Simulation summary

| Crystal | Space group | Functional | Lattice constant a [Å] | Lattice constant c [Å] | Density [g/cm³] | Mean distance to the nearest neighbour [Å] |
|---|---|---|---|---|---|---|
| RuZn4Cd2 | I4/mmm | r2SCAN | 5.489 | 7.828 | 8.272 | 2.744 |